DFT results

HSE06 on r2SCAN geometries gives an O atom (neighbours Ga at 1.90 Å (which has 5 O), Zn at 2.03 Å (5 O), In at 2.08 Å (4 O); 2.6 Å from the defect) at an O vacancy holding one H (charge +1; as H on metal; the missing O was bonded to 2 In, 1 Ga and 1 Zn; nearest metals In at 2.0 Å, Zn at 2.1 Å, Ga at 2.2 Å, In at 2.8 Å and Zn at 3.2 Å) in amorphous InGaZnO<sub>4</sub> (remark: such values missed their lab check; a learned potential made the glass) an oxygen-17 quadrupolar coupling C_Q of 4.78 MHz and an EFG asymmetry parameter η of 0.63. r2SCAN with semicore states predicts that an O atom (bonded to 3 In and 1 Zn at 1.94 to 2.47 Å) in In-Ga-Zn oxide (amorphous, 2:1:3 metal atomic ratio) (undefected host, quenched structure no. 2) (remark: such values missed their lab check; a learned potential made the glass) has an oxygen-17 quadrupolar coupling C_Q of 2.94 MHz. LAK on r2SCAN geometries gives an O atom (bonded to 1 In, 2 Ga and 1 Zn; 2.68 Å from the defect) at interstitial H (charge -1; as a hydroxyl; nearest metals Ga at 2.7 Å, Zn at 2.7 Å, In at 2.9 Å, In at 2.9 Å and In at 3.1 Å) in In-Ga-Zn oxide (amorphous, 2:2:1 metal atomic ratio) (remark: such values missed their lab check; a learned potential made the glass; metals trap two of the electrons, and in HSE06 such forms are almost never as stable as charge +1) an oxygen-17 quadrupolar coupling C_Q of 2.27 MHz. HSE06 on r2SCAN geometries predicts that an O atom (bonded to 1 In and 2 Ga; 1.79 Å from the defect) at an O vacancy (charge +2; the missing O was bonded to 1 In and 2 Ga; nearest metals In at 1.8 Å, Ga at 1.9 Å, Ga at 2.2 Å, Ga at 3.5 Å and Zn at 3.7 Å) in In-Ga-Zn oxide (amorphous, 1:2:1 metal atomic ratio) (remark: such values missed their lab check; a learned potential made the glass; includes a lasting rearrangement of the glass) has an oxygen-17 quadrupolar coupling C_Q of 5.74 MHz. r2SCAN gives an O atom (bonded to 2 Ga and 1 Zn; 2.76 Å from the defect) at interstitial H (charge -1; as H on metal; nearest metals Zn at 1.7 Å, Zn at 1.9 Å, Ga at 2.4 Å, Ga at 3.2 Å and Zn at 3.3 Å) in amorphous GaZnO_x (Ga/Zn = 1/1) (remark: such values missed their lab check; a learned potential made the glass; usually not the lowest form at this charge) an oxygen-17 quadrupolar coupling C_Q of 4.90 MHz and an EFG asymmetry parameter η of 0.72. r2SCAN gives an O atom (bonded to 3 In; to 4 In without the defect; 3.33 Å from the defect) at an O vacancy holding one H (charge +1; as H on metal; the missing O was bonded to 4 In; nearest metals In at 2.0 Å, In at 2.3 Å, In at 2.6 Å, In at 2.6 Å and In at 3.5 Å) in In-Ga-Zn oxide (amorphous, 4:1:1 metal atomic ratio) (remark: such values missed their lab check; a learned potential made the glass) an oxygen-17 quadrupolar coupling C_Q of -1.66 MHz and an EFG asymmetry parameter η of 0.60. LAK on r2SCAN geometries predicts that an O atom (bonded to 1 In and 2 Ga; 2.80 Å from the defect) at interstitial H (charge -1; as a hydroxyl; nearest metals Ga at 2.4 Å, Ga at 2.6 Å, Zn at 2.6 Å, In at 2.7 Å and In at 2.8 Å) in In-Ga-Zn oxide (amorphous, 5:1:3 metal atomic ratio) (remark: such values missed their lab check; a learned potential made the glass; it may ionize in a larger cell; metals trap two of the electrons, and in HSE06 such forms are almost never as stable as charge +1; includes a lasting rearrangement of the glass) has an oxygen-17 quadrupolar coupling C_Q of 3.99 MHz. LAK on r2SCAN geometries gives an O atom (bonded to 1 In and 2 Ga; 2.15 Å from the defect) at an O vacancy (charge +2; the missing O was bonded to 2 In and 2 Ga; nearest metals In at 2.1 Å, Ga at 2.4 Å, Ga at 2.5 Å, In at 2.5 Å and Ga at 3.6 Å) in amorphous In-Ga oxide (In:Ga = 1:2) (remark: such values missed their lab check; a learned potential made the glass) an oxygen-17 quadrupolar coupling C_Q of 5.85 MHz. LAK on r2SCAN geometries gives an O atom (bonded to 2 In and 2 Zn; 3.23 Å from the defect) at interstitial H (charge +1; as a hydroxyl; nearest metals In at 2.6 Å, In at 2.7 Å, Zn at 2.9 Å, In at 3.2 Å and In at 3.3 Å) in In-Ga-Zn oxide (amorphous, 4:2:3 metal atomic ratio) (remark: such values missed their lab check; a learned potential made the glass) an oxygen-17 quadrupolar coupling C_Q of -2.09 MHz. HSE06 on r2SCAN geometries gives an O atom (bonded to 3 In and 1 Zn; 2.71 Å from the defect) at an O vacancy holding one H (charge +1; as H on metal; the missing O was bonded to 2 In and 2 Zn; nearest metals Zn at 1.8 Å, In at 2.1 Å, In at 2.5 Å, Zn at 2.6 Å and In at 3.1 Å) in In-Ga-Zn oxide (amorphous, 3:1:2 metal atomic ratio) (remark: such values missed their lab check; a learned potential made the glass) an oxygen-17 quadrupolar coupling C_Q of -2.57 MHz. r2SCAN gives an O atom (bonded to 2 In and 1 Ga; 3.15 Å from the defect) at interstitial H (charge +1; as a hydroxyl; nearest metals Zn at 2.5 Å, In at 2.6 Å, In at 2.7 Å, In at 2.9 Å and In at 3.2 Å) in amorphous In-Ga-Zn oxide (In:Ga:Zn = 2:1:1) (remark: such values missed their lab check; a learned potential made the glass) an oxygen-17 quadrupolar coupling C_Q of 4.43 MHz and an EFG asymmetry parameter η of 0.61. r2SCAN gives an O atom (bonded to 2 In and 2 Zn; to 3 In and 2 Zn without the defect; 3.13 Å from the defect) at interstitial H (charge -1; as a hydroxyl; nearest metals Ga at 2.3 Å, Zn at 2.5 Å, Ga at 2.6 Å, In at 2.8 Å and In at 2.8 Å) in amorphous In-Ga-Zn oxide (In:Ga:Zn = 3:2:1) (remark: such values missed their lab check; a learned potential made the glass; metals trap two of the electrons, and in HSE06 such forms are almost never as stable as charge +1; includes a lasting rearrangement of the glass) an oxygen-17 quadrupolar coupling C_Q of 2.10 MHz and an EFG asymmetry parameter η of 0.69.